wurtzite-derived Mg2SbN3 [Cmc21] was studied in DFT (r2SCAN), where its ε∞ (r2SCAN) equals 4.99. Within DFT (r2SCAN), orthorhombic Ba₂CuSn₃ [Fmmm, No. 69] is found to have a theoretical density of 5.86 g/cm^3, a ΔE vs. competing phases of 4 meV/atom, an atomization energy per atom of 3.58 eV atom⁻¹ and an electronic density of states at the Fermi level N(EF) of 0.20 per eV per atom. Within DFT (r2SCAN), Y5Ti3N8 [R-3m] is found to have a magnetic moment of 0.0 μ_B/atom. Within DFT (r2SCAN), DyCd2 [P6/mmm] is found to have a r2SCAN square-wire resistivity ρ (w = 8 nm, T = 300 K, any SOC correction included) of 32.0 μΩ·cm, a Drude relaxation time at room temperature (r2SCAN, with any spin-orbit correction) of 5.8 fs, a phonon contribution to the resistivity at 77 K from Ziman's formula with the r2SCAN functional and any spin-orbit coupling (SOC) correction of 6.66 μΩ·cm, a r2SCAN plasma energy including any spin-orbit correction of 5.41 eV, a temperature coefficient of the phonon-limited resistivity at room temperature of 0.339 % per K and a resistivity anisotropy ρ_max/ρ_min (r2SCAN, with any spin-orbit correction) of 1.20. tetragonal AgCuZnSiTe₄ [I4̄, No. 82] was studied in DFT (r2SCAN), where its theoretical density equals 5.71 g/cm^3, its ΔE vs. competing phases equals 25 meV/atom and its atomization energy per atom equals 2.96 eV atom⁻¹. tetragonal La₅SiTe₄ [I4/m, No. 87] was studied in DFT (r2SCAN), where its minimum plasma energy over polarizations equals 3.61 eV, its intermediate-to-maximum principal plasma frequency ratio equals 0.89, its α_sol (flat surface) equals 63 %, its daylight transmittance at a film thickness of 10 nm equals 58 %, its localized surface plasmon resonance quality factor −ε1/ε2 at 633 nm equals 0.00 and its reflectance R at λ = 633 nm equals 25 %. Within DD-r²SCANH with spin-orbit coupling, orthorhombic vanadium antimonate (VSbO₄) [Pnna, No. 52] is found to have a bandgap difference (lowest direct − fundamental, DD-r2SCANH) of 0.11 eV. tetragonal Hf₄ZrN₅ [I4/m, No. 87] was studied in DFT (r2SCAN), where its formation enthalpy equals -1.9 eV atom⁻¹. tetragonal CaCo₂O₄ [I4₁/a, No. 88] was studied in r²SCAN+U+rVV10, where its formation enthalpy equals -1.8 eV atom⁻¹. Within ensemble Monte Carlo (on r²SCAN's valleys corrected by HSE06, with an input set by hand), InSiS3 [P-31m] (bands: hse06, direction: fastest, kelvin: 300, field: 100, length: 50, mass: 0.53, alpha: 0.16) (remark: with an input chosen by hand) is found to have a peak electron drift velocity of 0.842 10⁷ cm/s, an applied field needed to bring electrons to 90% of their highest drift velocity of 160 kV/cm, a drop in electron drift velocity from its peak to its value at twice the peak field of 15 %, a drift velocity of electrons in an electric field of 100 kV/cm of 0.52 10⁷ cm/s, an average electron energy at 100 kV/cm of 0.058 eV and an average electron velocity over the first 50 nm at 100 kV/cm of 0.50 10⁷ cm/s. tetragonal Hf₄NbN₄ [I4/m, No. 87] was studied in DFT (r2SCAN), where its intermediate-to-maximum principal plasma frequency ratio equals 1, its α_sol (flat surface) equals 40 %, its daylight transmittance at a film thickness of 10 nm equals 25 %, its localized surface plasmon resonance quality factor −ε1/ε2 at 633 nm equals 0.08, its reflectance R at λ = 633 nm equals 59 % and its polarization contrast in reflectance at 633 nm equals 21 points. orthorhombic BiSc₃Te₂ [Immm, No. 71] was studied in r²SCAN+rVV10, where its formation enthalpy equals -1.2 eV atom⁻¹. In experiments on BaTiO3 (P4mm), the electronic permittivity is 5.76 (square of refractive index). Within r²SCAN with independent particles and HSE06's gap, orthorhombic perovskite barium titanium oxide is found to have an Abbe number (νd) of 22.5, a spread of the absorption onset energy E_onset between polarisations of 0.15 eV, an electronic contribution to the relative permittivity at the independent-particle level of 4.88, a maximum theoretical power conversion efficiency (PCE) of a solar absorber layer 500 nm thick of 0.0 % and an absorption coefficient at 589 nm of 0.00 per μm. orthorhombic Bi₄Se₃S₃ [Pmc2₁, No. 26] was studied in r²SCAN+rVV10, where its shear modulus equals 17 GPa and its E equals 44 GPa. Within r²SCAN+rVV10, ZrSnSe4 [P-3m1] is found to have a formation enthalpy of -1.0 eV atom⁻¹. Within DFT (r2SCAN), orthorhombic LaPtAl₄ [Cmcm, No. 63] is found to have a lowest principal value of ρe-ph at room temperature from the r2SCAN functional of 19.12 μΩ·cm.